PW6B95-D3(BJ)//ωB97X-D3(BJ) run on Rh(C2H5)2Cl···Zn(C2H5)Cl product complex formed by gas-phase ligand exchange between Rh(C2H5)Cl2 and Zn(C2H5)2, multiplicity: singlet (remark: not checked against measurements; a ground state's spin is unsure) finished: H − H(separated reactants) at 298 K = -243.4 kJ/mol
harmonic transition-state theory on RPBE//rev-vdW-DF2 run on dissociation of adsorbed SiCl4 into SiCl3* and Cl* on Si-terminated TaSi2(10-12) bearing 6.5 CH3O per nm², surface cell area 1.53 nm² (remark: the barrier may be too high, as the path starts above the reactants' lowest state; the surface itself rearranges; the layer rearranges into a higher form than its reference, and a lower one may exist; the barrier may be too low, as DFT didn't follow the whole path; may be too fast, as any rise to the separated fragments isn't counted) finished: base-10 logarithm of the reaction probability per incident gas molecule at 300 °C, if not blocked by the layer = -22.1
ωB97M-V/SMD//B3LYP-D4 run on aqueous reaction HOOCCOOH + Ge(OH)3(OGe(OH)3) → Ge(OH)3(OC(O)(C(O)(OH))) + Ge(OH)4, solutes in molecular (undissociated) form, 1 M in pure water, implicit solvation only (remark: checked against only a few measurements) finished: Gibbs free energy change for the reaction at 25 °C = 3.7 kJ/mol, reaction energy (electronic, no ZPE or thermal corrections) = 4.4 kJ/mol
r2SCAN+rVV10 run on wurtzite Al0.67Sc0.33N (0001) film on a Pt(111) bottom contact and under a W(110) top contact, electrodes shorted, 8 cation planes thick, ordered alloy with zigzag chains of the rarer cation, fcc Pt and bcc W strained to fit the film, abrupt single-domain model, polarized away from the top interface, planes counted from the interface that the polarization points away from (remark: not checked against measurements; an electrode reconstructed) finished: Bader charge averaged over the cations in cation plane 1 = 2.18 e, Bader charge averaged over the cations in cation plane 2 = 2.22 e, Bader charge averaged over the cations in cation plane 3 = 2.22 e, Bader charge averaged over the cations in cation plane 4 = 2.22 e, Bader charge averaged over the cations in cation plane 5 = 2.22 e, Bader charge averaged over the cations in cation plane 6 = 2.22 e
r2SCAN+rVV10 run on short-circuited metal-insulator-metal stack (metal: Mo(110), insulator: wurtzite Al0.67Sc0.33N(0001)), 8 cation planes thick, ordered alloy with zigzag chains of the rarer cation, bcc Mo strained to fit the film, abrupt single-domain model, polarized from bottom to top, with one N vacancy in the layer of cation plane 2 from the bottom, one per 83 Å², neutral cell, planes counted from the interface that the polarization points away from (remark: not checked against measurements) finished: polar cation–anion offset (out of plane, cation plane no. 7) = 0.52 Å, polar cation–anion offset (out of plane, cation plane no. 8) = 0.55 Å
harmonic transition-state theory on r2SCAN+rVV10//rev-vdW-DF2 run on reaction Ir(cod)(Cp)* → Ir(cod)* + (Cp)* on Ir(111) precovered with 1.2 (Cp) per nm², 1.61 nm² cell, cod: 1,5-cyclooctadiene (remark: the same calculation in rev-vdW-DF2 missed its lab check on clean surfaces' barriers; DFT didn't follow the whole path; may be too fast, as any rise to the separated fragments isn't counted) finished: log10 kf(200 °C) in s⁻¹ = 0.6, log10 kf(300 °C) in s⁻¹ = 2.6, log10 kf(400 °C) in s⁻¹ = 4.1
PBEsol on r2SCAN geometries run on rhodium aluminide (RhAl) (Pm-3m, no. 221), Sc_Rh defect, chemical-potential range limited by precipitation of the pure elements or by vacancies forming spontaneously, without other compounds as competing phases (remark: not checked against measurements; may not be converged with the cell's size) finished: Sc impurity formation energy in the Rh-rich limit, referenced to bulk Sc = 2.38 eV, Sc impurity formation energy in the Al-rich limit, referenced to bulk Sc = 0.44 eV
rev-vdW-DF2//r2SCAN+rVV10 run on α-cristobalite SiO2(101) with 4.9 single silanols per nm², reaction O-Si(SiCl3)Cl2* + N2H4 → O-Si(SiCl3)Cl(NHNH2)* + HCl (co-reactant's ligand exchange; following O-H* + Si2Cl6 → O-Si(SiCl3)Cl2* + HCl; the grafted Si is bonded to one O of the surface; SiCl3 = trichlorosilyl), 1.63 nm² cell (remark: r2SCAN+rVV10 missed its lab check on barriers; the saddle covers only part of the step) finished: activation energy from the adsorbed state = 0.62 eV, ΔETS (vs. separated reactants) = -0.39 eV, effective activation barrier E_eff (maximum height of any state above any preceding state, desorption included) = 1.01 eV
r2SCAN+rVV10 run on clean monoclinic HfO2(001) slab, surface Hf atom (bonded to 4 O, and to 2 O of the adsorbate; 0.9 Å below the adsorbate-free surface's top heavy atom) beside intact adsorbed RuO4, adsorbed at an areal density of 0.95/nm² (remark: the surface is metastable, as it has a lower form; a bond of the surface opens) finished: shortest Hf–O bond length = 1.92 Å, longest Hf–O bond = 2.17 Å, distance from Hf to the nearest O atom of the adsorbate = 2.14 Å, length of the longest hafnium–oxygen bond to the adsorbed species = 2.34 Å
DD-PBE0 on HSE06 geometries run on diamond-cubic Ge (Fd-3m), interstitial vanadium (V, which isn't a vacancy), at the measured lattice, charge +1, spin 2, about Td symmetry, nucleus: V with 10 Ge at 2.57 to 2.87 Å, part of the defect and with the most spin (remark: a mean over unlike nuclei or directions) finished: Voronoi spin population of the atom = 2.856 electrons
transition-state theory on r2SCAN+rVV10 run on hydrogen-free a-SiOC containing 9 at.% carbon (Si42C10O64 cell), reaction Si-C + H2S → Si-SH + H-C of one molecule with one Si-C bond, one representative site: d(Si–C) = 1.88 Å, attacked Si neighbors 2 O + 2 C, leaving C neighbors 4 Si, ∠Si–C–Si = 87°, 109°, 139° from this bond (remark: not checked against measurements; the glass is a bond-switching model; no tunnelling or back reaction) finished: decadic logarithm of the kinetic prefactor in s⁻¹ with the zero-point vibrational term at 25 °C = 12.1, log10 of the rate constant in s⁻¹ from the pre-reaction complex at 400 °C = -5.8, log₁₀ of the pseudo-first-order rate constant per bond in s⁻¹, in equilibrium with gas at 1 bar and 400 °C = -9.1, decadic logarithm of the kinetic prefactor in s⁻¹ with the zero-point vibrational term at 400 °C = 11.4, log10 of the rate constant in s⁻¹ from the pre-reaction complex at 900 °C = 1.3, log₁₀ of the pseudo-first-order rate constant per bond in s⁻¹, in equilibrium with gas at 1 bar and 900 °C = -3.0
PBEsol on HSE06 geometries run on (111)Si/Si3N4 structure, N vacancy (charge +1; 1.2 Å into the amorphous Si3N4 from the interface; nearest its centre are Si at 1.6 Å, Si at 1.7 Å and N at 2.6 Å) in a stack (remark: atoms' shifts narrowly missed their lab check; one small model of the interface; atoms move off their sites) finished: defect-induced initial-state ΔEB(Si 2p) for one atom at a distance of 3.5 Å from the defect center = 0.26 eV, defect-induced initial-state ΔEB(Si 2p) for one atom at a distance of 3.7 Å from the defect center = 0.28 eV, initial-state N 1s BE shift due to the defect for the atom with the lower of 2 distinct values 3.7 Å from its center = 0.15 eV, defect-induced N 1s core-level binding energy shift (initial-state approximation, single atom at 3.7 Å from the defect centre, higher-valued of 2 groups there) = 0.33 eV
r2SCAN+rVV10 run on bare Mo(110) surface, band of the rock of CH3 bonded to C (mixed with the twist of CH2 bonded to C and three Mo; the lower in wavenumber of 2 such; one mode per cell) at the reacting site before the step Et* + H* → C2H6 (earlier: C2H6 dissociates at a bond to H), cell area 1.1 nm² (remark: not checked against measurements) finished: infrared band strength per cell for out-of-plane polarisation = 0.0 km/mol
r2SCAN+rVV10 run on H-covered Si(110), reaction Si(SiH3)4(g) + H* → Si(SiH3)3* + SiH4(g) (exchange with a surface group; the two bonds swap partners) at a surface Si atom, 1.25 nm² cell finished: vibrational zero-point contribution to the adsorption energy ΔE_ads in the pre-reaction complex = 0.00 eV, vibrational zero-point energy of the separated products relative to the separated reactants = -0.04 eV
r²SCAN run on amorphous indium-gallium oxide (1:5 In:Ga), O atom (neighbours Ga at 1.83 Å (which has 4 O), Ga at 1.84 Å (5 O), Ga at 2.02 Å (5 O)), pristine, quenched model 4 (remark: not checked against measurements; a learned potential made the glass) finished: initial-state O 1s binding energy relative to the average for oxygen in the defect-free film = -0.12 eV
HSE06-D3(BJ)//r2SCAN+rVV10 run on bare GaAs(110), etch step *GaCl2 + Cl2(g) → *GaCl2-Cl + Cl (on 1 As), where Cl is shared with Ga (Cl2 splitting its Cl-Cl bond; once the site has reacted with 2 Cl2), 1.35 nm² cell (remark: not checked against measurements; a barrierless path may exist; a higher saddle may lie on the way; a lower path may exist; the molecule first splits at other atoms; the saddle covers only a later part of the step) finished: activation barrier with respect to the path's initial configuration = 0.31 eV, ΔETS vs. isolated reactants = -3.06 eV